Computed values

Crystal  Case  Theory  Remark  Result
α-cristobalite SiO2(101) with 4.9 single silanols per nm²  band of the antisymmetric Ru-C stretch of CH bonded to two C and Ru (one mode per cell) at the reacting site after the step O-H* + RuCp2 → O-Ru(C5H5)* + CpH, 1.6 nm² cell  rev-vdW-DF2  the product may have lower forms  average length of the stretching bonds 2.096 angstrom
β-Si3N4(0001) surface terminated with 6.0 NH2 and 6.0 NH per nm²  band of the antisymmetric N-H stretch of NH2 bonded to Mo (mixed with the antisymmetric N-H stretch of NH2 bonded to Si; one mode per cell) at the reacting site after the step N-MoF5* + NH3 → N-MoF4(NH2)* + HF (earlier: MoF6 binds at N-H and loses F as HF; one surface proton had also moved), supercell cross-section 1.5 nm²  rev-vdW-DF2  the product may have lower forms  average length of the stretching bonds 1.021 angstrom
otherwise hydrogen-terminated Si(110) surface  band of the Si-H stretch of SiH bonded to three Si (2 modes per cell) at the reacting site before the step SiH3Cl(g) → SiH3* + Cl* (at two bonded surface atoms (bare Si and bare Si)), supercell cross-section 1.3 nm²  r²SCAN+rVV10  -  average length of the stretching bonds 1.495 angstrom; Cartesian interatomic force constant along the bond 15.8 eV/Å²
hydroxylated α-Al2O3(0001), with 15.3 bridging OH per nm²  band of the O-H stretch of weakly hydrogen-bonded OH bonded to two Al (one mode per cell) at the reacting site after the step O-H* + O-HfCl3* → (O)2HfCl2* + HCl (earlier: HfCl4 binds at O-H and loses Cl as HCl), 1.4 nm² cell  rev-vdW-DF2  the product may have lower forms  average length of the stretching bonds 0.981 angstrom